amorphous In-Ga oxide (In:Ga = 3:1), O atom (bonded to 4 In; 2.58 Å from the defect) at an O vacancy holding one H (charge +1; as H on metal; the missing O was bonded to 3 In and 1 Ga; nearest metals In at 2.0 Å, In at 2.1 Å, Ga at 2.1 Å, In at 2.7 Å and Ga at 3.7 Å)
functional: HSE06 on r2SCAN geometries
remark: such values missed their lab check; a learned potential made the glass
¹⁷O NMR quadrupolar coupling parameter C_Q: 2.29 MHz

amorphous InGaZnO_x (In/Ga/Zn molar ratio 1/4/1), O atom (bonded to 2 In and 1 Ga at 1.84 to 2.33 Å), pristine structure from quench run 5
functional: r2SCAN with semicore states
remark: such values missed their lab check; a learned potential made the glass
¹⁷O NMR quadrupolar coupling parameter C_Q: 4.68 MHz

amorphous In-Ga oxide (In:Ga = 1:5), O atom (bonded to 3 Ga; 2.58 Å from the defect) at interstitial H (charge -1; as H on metal; nearest metals Ga at 1.6 Å, Ga at 1.7 Å, Ga at 2.7 Å, Ga at 3.1 Å and Ga at 3.1 Å)
functional: HSE06 on r2SCAN geometries
remark: such values missed their lab check; a learned potential made the glass; usually not the lowest form at this charge
¹⁷O NMR quadrupolar coupling parameter C_Q: 4.32 MHz

non-crystalline In-Zn oxide of metal composition In:Zn = 2:1, O atom (bonded to 1 In and 3 Zn at 1.93 to 2.15 Å), pristine structure from quench run 3
functional: LAK on r2SCAN geometries
remark: such values missed their lab check; a learned potential made the glass
¹⁷O NMR quadrupolar coupling parameter C_Q: -1.44 MHz